B3 BeS, uniaxial ε_[110] = +2%, ε$_⊥$ = 0
functional: WC
calculated energy band gap: 2.90 eV
measured: unstrained BeS (F-43m): band gap = 5.5 eV

Ge$_2$MoSi$_2$W [Amm2]
functional: PBEsol
calculated energy band gap: 0.00 eV